Computed values

Hf$_{0.5}$Zr$_{0.5}$O$_2$ (polar orthorhombic Pca2₁) doped with Sc on 6.25% of the cation sublattice and charge-balanced by vacancies on 1.56% of O sites, clamped to the polar phase's (111) plane at -3% biaxial strain, in its own lowest orientation, one quasi-random Hf15Zr15Sc2O63 cell / DFT (LDA) (remark: not checked against measurements) / energy difference from the polar Pca2_1 film, E − E$_{film}$(Pca2_1) -1.4 meV per formula unit
tetragonal (P42/nmc) Hf0.5Zr0.5O2 with Mg on 3.12% of the cation sites and compensating vacancies on 1.56% of the O sites, clamped to the polar phase's (001) plane at -3% biaxial strain, in its own lowest orientation, one quasi-random Zr16Hf15MgO63 cell / DFT (LDA) (remark: the same calculation in r2SCAN+rVV10 missed its lab check) / energy difference from the polar Pca2_1 film, E − E$_{film}$(Pca2_1) -12.5 meV per formula unit